DFT results

Within PBEsol on HSE06 geometries, Li on Ga's site next to Mn on Ga's site in wurtzite GaN in P63mc (charge +1, spin 1/2, about Cs symmetry, nucleus: Ga with 4 N at 1.92 to 2.00 Å, 3.17 Å from the atom with the most spin, mean of 2 alike) (remark: the ground state is unsure; may not be the lowest state of this charge; may be spin-contaminated; the isotropic part lacks core polarization) is found to have an isotropic hf interaction constant a of ⁶⁹Ga of 62.9 MHz and a ⁶⁹Ga anisotropic hyperfine parameter b (A∥ = a + 2b) of 6.09 MHz.